First-principles data

We ran DFT-LDA on TiSiC2 in P3m1, no. 156 (-1% isotropic strain within the (0001) plane) (remark: doubtful) and found that its hole effective mass mh* harmonically averaged over directions is 0.721 m_e. We ran GGA-PBE on Al4PAs3 in Amm2, no. 38 and found that its hole effective mass mh* harmonically averaged over directions is 0.252 m_e, its Voigt–Reuss–Hill shear modulus is 42.63 GPa and its Young's modulus (Voigt–Reuss–Hill average) is 106.3 GPa.